Computed values

When Ru (Fm-3m) (in biaxial tension in (100), equal strains in the plane, free along its normal) is calculated with r2SCAN (remark: run without spin, though a magnetic state lies lower at the highest stress; past the first instability in r2SCAN), the distance between the Ru-Ru neighbours that the load stretches most (at 13% biaxial strain) is 3.024 Å and the distance between the Ru-Ru neighbours that the load stretches most (at 14% biaxial strain) is 3.051 Å.

When the pre-reactive complex of the abstraction ReF6 + SiCl3 → ReF5 + SiCl3F in the gas phase (in the S = 1 spin state) is calculated with ωB97M-V//ωB97X-D3(BJ) (remark: not checked against measurements; strong spin-orbit coupling is left out), the enthalpy at 298 K relative to the separated reactants is -4.6 kJ/mol.